| formula | symmetry | system | theory | boron-11 quadrupole coupling constant (QCC) [MHz] | net unpaired spin inside the atomic Voronoi polyhedron [electrons] |
|---|---|---|---|---|---|
| BN | #216 | B-site Cr, charge -2, spin 5/2, about Td symmetry, nucleus: B with 4 N at 1.48 to 1.59 Å, 2.58 Å from the atom with the most spin, mean of 12 alike | r²SCAN on HSE06 geometries | -0.79 | 0.038 |